{"formula": "211 MAX phase Nb2AlC", "case": "Sn dopant on an Al site, 1 in every 8 substituted", "xc": "HSE03+SOC", "DOS within ~0.4 eV of EF [states/eV per atom]": 0.317}
{"formula": "AlB2-type niobium diboride", "sg": "P6/mmm", "case": "neutral vacancy on the B sublattice, 24 atoms per supercell", "xc": "AM05", "DOS within ~0.4 eV of EF [states/eV per atom]": 0.291}
{"formula": "WSnS3Te", "sg": "Imm2", "xc": "r2SCAN meta-GGA", "DOS within ~0.4 eV of EF [states/eV per atom]": 0.328}
{"formula": "Pd3In", "sg": "Pm-3m", "case": "Co dopant on an In site, 1 in every 8 substituted", "xc": "TM", "remark": "doubtful: a missing or small moment may come from starting with too little spin, or none", "DOS within ~0.4 eV of EF [states/eV per atom]": 0.921}
{"formula": "SnGe11", "sg": "C222", "case": "neutral native Ge interstitial, 24 atoms per supercell", "xc": "GFN1-xTB (tight binding)", "DOS within ~0.4 eV of EF [states/eV per atom]": 0.271}
{"formula": "Fe3Al", "sg": "Fm-3m", "xc": "EV93", "DOS within ~0.4 eV of EF [states/eV per atom]": 0.890, "spin polarisation near the Fermi level [%]": -40.68, "largest atomic spin magnetic moment [μB]": 2.385, "lab value": "ordered moment = 2.14 μB (ordered bcc, for Fe, Fe site with eight Fe neighbours)"}
{"formula": "ScFeZn4", "sg": "F-43m", "case": "neutral Zn-on-Fe antisite, 24-atom cell", "xc": "r2SCAN meta-GGA", "DOS within ~0.4 eV of EF [states/eV per atom]": 0.444, "spin polarisation near the Fermi level [%]": -9.84, "net spin magnetic moment per cell [μB]": 3.188, "largest atomic spin magnetic moment [μB]": 2.460}
{"formula": "HfFeNi4", "sg": "R3m", "xc": "r2SCAN meta-GGA", "DOS within ~0.4 eV of EF [states/eV per atom]": 0.687, "spin polarisation near the Fermi level [%]": -43.68, "isotropic shear modulus μ (Hill approximation) [GPa]": 91.49, "E_Hill [GPa]": 236.8, "largest atomic spin magnetic moment [μB]": 2.898, "excess enthalpy over a mechanical mixture of F-43m HfFe5 and F-43m HfNi5 [meV atom⁻¹]": 12.62}